Crystal  Theory  Remark  Result
In/α-quartz SiO₂(0001) (single adatom, bare siloxane-terminated surface)  transition-state theory on HSE06//r²SCAN+rVV10  the same calculation in r2SCAN+rVV10 missed its lab check on barriers; the prefactor is assumed, and may be tenfold off; only a scale, as the barrier is under 3 kT  hopping rate per path in the easiest direction at 25 °C 2.7e+12 s⁻¹; hopping rate per path in the easiest direction at 100 °C 4e+12 s⁻¹; hopping rate per path in the easiest direction at 250 °C 6.8e+12 s⁻¹; hopping rate per path in the easiest direction at 400 °C 9.8e+12 s⁻¹
single Sb atom adsorbed on Rh(100)  transition-state theory on RPBE with r²SCAN+rVV10's prefactor  the same calculation in r2SCAN+rVV10 missed its lab check on barriers  hopping rate per path in the easiest direction at 25 °C 0.00031 s⁻¹; hopping rate per path in the easiest direction at 100 °C 0.50 s⁻¹; hopping rate per path in the easiest direction at 250 °C 2200 s⁻¹; hopping rate per path in the easiest direction at 400 °C 230000 s⁻¹
Au/Cu(100) (single adatom, 3% biaxial tensile strain)  transition-state theory on RPBE with r²SCAN+rVV10's prefactor  not checked against measurements  hopping rate per path in the easiest direction at 25 °C 5300 s⁻¹; hopping rate per path in the easiest direction at 100 °C 280000 s⁻¹; hopping rate per path in the easiest direction at 250 °C 2.7e+07 s⁻¹; hopping rate per path in the easiest direction at 400 °C 3.3e+08 s⁻¹
single Zn atom adsorbed on Mg(0001)  transition-state theory on PBEsol with r²SCAN+rVV10's prefactor  the same calculation in r2SCAN+rVV10 missed its lab check on barriers; only a scale, as the barrier is under 3 kT  hopping rate per path in the easiest direction at 25 °C 4.1e+11 s⁻¹; hopping rate per path in the easiest direction at 100 °C 5.4e+11 s⁻¹; hopping rate per path in the easiest direction at 250 °C 7.4e+11 s⁻¹; hopping rate per path in the easiest direction at 400 °C 8.8e+11 s⁻¹
Pt adatom on bare NiAl(110)  transition-state theory on r²SCAN+rVV10  this method missed its lab check on barriers  hopping rate per path in the easiest direction at 25 °C 1100 s⁻¹; hopping rate per path in the easiest direction at 100 °C 77000 s⁻¹; hopping rate per path in the easiest direction at 250 °C 1e+07 s⁻¹; hopping rate per path in the easiest direction at 400 °C 1.6e+08 s⁻¹
a single W adatom on Ta(110) under 1.5% of biaxial tension  transition-state theory on RPBE with r²SCAN+rVV10's prefactor  not checked against measurements  hopping rate per path in the easiest direction at 25 °C 0.029 s⁻¹; hopping rate per path in the easiest direction at 100 °C 18 s⁻¹; hopping rate per path in the easiest direction at 250 °C 28000 s⁻¹; hopping rate per path in the easiest direction at 400 °C 1.6e+06 s⁻¹
adsorbed Ag monomer on two Ag monolayers grown pseudomorphically on Mo(110)  transition-state theory on RPBE with r²SCAN+rVV10's prefactor  not checked against measurements; the search for paths was incomplete; a lower route may have been missed; probably depends on the cell's size; the added element's arrangement is assumed; only a scale, as the barrier is under 3 kT  hopping rate per path in the easiest direction at 400 °C 1.3e+11 s⁻¹
Al single adatom on one-layer WSe₂, 3% biaxial stretch  transition-state theory on rev-vdW-DF2 with r²SCAN+rVV10's prefactor  the same calculation in r2SCAN+rVV10 missed its lab check on barriers  hopping rate per path in the easiest direction at 25 °C 1.1e+08 s⁻¹; hopping rate per path in the easiest direction at 100 °C 9.2e+08 s⁻¹; hopping rate per path in the easiest direction at 250 °C 1.1e+10 s⁻¹; hopping rate per path in the easiest direction at 400 °C 4.3e+10 s⁻¹
single O atom adsorbed on the pristine β-Mo₂N(001) surface  transition-state theory on rev-vdW-DF2  the same calculation in r2SCAN+rVV10 missed its lab check on barriers  hopping rate per path in the easiest direction at 25 °C 1.6e+06 s⁻¹; hopping rate per path in the easiest direction at 100 °C 3.5e+07 s⁻¹; hopping rate per path in the easiest direction at 250 °C 1.2e+09 s⁻¹; hopping rate per path in the easiest direction at 400 °C 8.2e+09 s⁻¹
single Co adatom on Al(111) with Si in a quarter of its top layer  transition-state theory on RPBE  not checked against measurements; the adatom is metastable, as it's lower once it enters or rearranges the surface; it's partly embedded in the top layer; the added element's arrangement is assumed; the prefactor is assumed, and may be tenfold off  hopping rate per path in the easiest direction at 25 °C 1.5e-08 s⁻¹; hopping rate per path in the easiest direction at 100 °C 0.00026 s⁻¹; hopping rate per path in the easiest direction at 250 °C 19 s⁻¹; hopping rate per path in the easiest direction at 400 °C 10000 s⁻¹
a single Ir adatom on Au(111) under 1.5% of biaxial tension  transition-state theory on PBEsol with r²SCAN+rVV10's prefactor  not checked against measurements; functionals disagree on its spin; only a scale, as the barrier is under 3 kT  hopping rate per path in the easiest direction at 400 °C 1.5e+11 s⁻¹
one adsorbed zinc atom on a dimerized Si(100)-(2×1) surface whose dimer atoms each carry a single chlorine atom  transition-state theory on r²SCAN+rVV10  this method missed its lab check on barriers; it may desorb before it hops  hopping rate per path in the easiest direction at 25 °C 380 s⁻¹; hopping rate per path in the easiest direction at 100 °C 37000 s⁻¹; hopping rate per path in the easiest direction at 250 °C 6.9e+06 s⁻¹; hopping rate per path in the easiest direction at 400 °C 1.3e+08 s⁻¹
single Ag atom adsorbed on Ir(110)  transition-state theory on r²SCAN+rVV10 with PBEsol's prefactor  this method missed its lab check on barriers; the program warned about an electronic state; the slab's magnetism may be an artefact  hopping rate per path in the easiest direction at 25 °C 32000 s⁻¹; hopping rate per path in the easiest direction at 100 °C 1.2e+06 s⁻¹; hopping rate per path in the easiest direction at 250 °C 7.4e+07 s⁻¹; hopping rate per path in the easiest direction at 400 °C 7.2e+08 s⁻¹
single adsorbed Co atom on Co(0001) with O coadsorbed at 0.25 ML  transition-state theory on RPBE  not checked against measurements; the search for paths was incomplete; the added element's arrangement is assumed; the prefactor is assumed, and may be tenfold off  hopping rate per path in the easiest direction at 25 °C 440000 s⁻¹; hopping rate per path in the easiest direction at 100 °C 1.5e+07 s⁻¹; hopping rate per path in the easiest direction at 250 °C 9.2e+08 s⁻¹; hopping rate per path in the easiest direction at 400 °C 9.5e+09 s⁻¹
a single W adatom on Ti(0001) under 3% of biaxial compression  transition-state theory on r²SCAN+rVV10  not checked against measurements; functionals disagree on its spin; the clean slab's structure differs between functionals; the prefactor is assumed, and may be tenfold off; only a scale, as the barrier is under 3 kT  hopping rate per path in the easiest direction at 25 °C 2.6e+12 s⁻¹; hopping rate per path in the easiest direction at 100 °C 3.9e+12 s⁻¹; hopping rate per path in the easiest direction at 250 °C 6.7e+12 s⁻¹; hopping rate per path in the easiest direction at 400 °C 9.6e+12 s⁻¹
isolated Si adatom on a 1T-PtS₂ monolayer  transition-state theory on rev-vdW-DF2 with r²SCAN+rVV10's prefactor  the same calculation in r2SCAN+rVV10 missed its lab check on barriers  hopping rate per path in the easiest direction at 25 °C 6.9e+08 s⁻¹; hopping rate per path in the easiest direction at 100 °C 4e+09 s⁻¹; hopping rate per path in the easiest direction at 250 °C 3e+10 s⁻¹; hopping rate per path in the easiest direction at 400 °C 9.1e+10 s⁻¹
a single Co adatom on monolayer h-BN under 1.5% of biaxial tension  transition-state theory on rev-vdW-DF2 with r²SCAN+rVV10's prefactor  the same calculation in r2SCAN+rVV10 missed its lab check on barriers; a closer site of lower spin may have been missed; only a scale, as the barrier is under 3 kT  hopping rate per path in the easiest direction at 250 °C 2.1e+11 s⁻¹; hopping rate per path in the easiest direction at 400 °C 4e+11 s⁻¹
single Ge adatom on clean α-Al₂O₃(0001)  transition-state theory on HSE06//r²SCAN+rVV10 with r²SCAN+rVV10's prefactor  the same calculation in r2SCAN+rVV10 missed its lab check on barriers  hopping rate per path in the easiest direction at 25 °C 720000 s⁻¹; hopping rate per path in the easiest direction at 100 °C 1.4e+07 s⁻¹; hopping rate per path in the easiest direction at 250 °C 4.3e+08 s⁻¹; hopping rate per path in the easiest direction at 400 °C 2.9e+09 s⁻¹
single Pb atom adsorbed on Hf(0001)  transition-state theory on PBEsol  the same calculation in r2SCAN+rVV10 missed its lab check on barriers  hopping rate per path in the easiest direction at 25 °C 6.5e+09 s⁻¹; hopping rate per path in the easiest direction at 100 °C 1.8e+10 s⁻¹
single Pd adatom on fully H-passivated 4H-SiC(0001), one H on every outermost Si atom  transition-state theory on HSE06//r²SCAN+rVV10 with r²SCAN+rVV10's prefactor  the same calculation in r2SCAN+rVV10 missed its lab check on barriers  hopping rate per path in the easiest direction at 25 °C 2.2e+09 s⁻¹; hopping rate per path in the easiest direction at 100 °C 8.8e+09 s⁻¹; hopping rate per path in the easiest direction at 250 °C 4.4e+10 s⁻¹; hopping rate per path in the easiest direction at 400 °C 1.1e+11 s⁻¹
isolated Au adatom on a 1T-PtSe₂ monolayer  transition-state theory on r²SCAN+rVV10  this method missed its lab check on barriers; may depend on the cell and k-mesh  hopping rate per path in the easiest direction at 25 °C 1.9e+08 s⁻¹; hopping rate per path in the easiest direction at 100 °C 1.1e+09 s⁻¹; hopping rate per path in the easiest direction at 250 °C 7.9e+09 s⁻¹; hopping rate per path in the easiest direction at 400 °C 2.4e+10 s⁻¹
single lead adatom on the bare NiSi(010) surface indexed in the Pnma setting with b as the smallest lattice parameter  transition-state theory on rev-vdW-DF2 with r²SCAN+rVV10's prefactor  the same calculation in r2SCAN+rVV10 missed its lab check on barriers; the thin slab distorts; the surface is metastable, as it has a lower form  hopping rate per path in the easiest direction at 25 °C 4600 s⁻¹; hopping rate per path in the easiest direction at 100 °C 240000 s⁻¹; hopping rate per path in the easiest direction at 250 °C 2.1e+07 s⁻¹; hopping rate per path in the easiest direction at 400 °C 2.6e+08 s⁻¹
a single W adatom on W(110) with Ir in a quarter of its top layer  transition-state theory on RPBE with r²SCAN+rVV10's prefactor  not checked against measurements; the added element's arrangement is assumed  hopping rate per path in the easiest direction at 25 °C 6.8e-13 s⁻¹; hopping rate per path in the easiest direction at 100 °C 6e-08 s⁻¹; hopping rate per path in the easiest direction at 250 °C 0.026 s⁻¹; hopping rate per path in the easiest direction at 400 °C 34 s⁻¹
a single Ti adatom on Pt(111) under 1.5% of biaxial compression  transition-state theory on RPBE with r²SCAN+rVV10's prefactor  not checked against measurements  hopping rate per path in the easiest direction at 25 °C 1.2e+09 s⁻¹; hopping rate per path in the easiest direction at 100 °C 6e+09 s⁻¹; hopping rate per path in the easiest direction at 250 °C 3.9e+10 s⁻¹; hopping rate per path in the easiest direction at 400 °C 1.1e+11 s⁻¹